DFT results

| formula | symmetry | method | E_form [eV/atom] |
|---|---|---|---|
| C22H16CoN14S2 | P-1 | r2SCAN+rVV10 | 0.1 |
| strontium germanate (SrGeO3) | P21/c | r2SCAN | -2.4 |
| ScZr2Pd | I4/mmm | r2SCAN | -0.4 |
| Sr3Mn2TiO9 | P-3m1 | r2SCAN+U | -2.8 |
| C16H20O3S | Cc | r2SCAN+rVV10 | -0.2 |
| Sc2Ag | Pnma | r2SCAN | -0.2 |
| Th3B2C3 | P2/m | r2SCAN | -0.5 |
| C18H10Br2N2O4 | P21/c | r2SCAN+rVV10 | -0.1 |
| Ni3GeSe5 | P2/m | r2SCAN | -0.3 |
| BaSrPt8B2 | P6/mmm | r2SCAN | -0.6 |
| Pd7Cu2Zn2 | C2/m | r2SCAN | -0.2 |
| CoFe(PO4)2 | P1 | r2SCAN+U | -2.0 |
| Hf3CBi | Cmcm | r2SCAN | -0.6 |
| Cs3AgF7 | P4/mbm | r2SCAN | -2.2 |
| Fe3ZnB2 | C2/m | r2SCAN | -0.2 |
| Ag2Cr3TaS8 | P2/m | r2SCAN | -0.9 |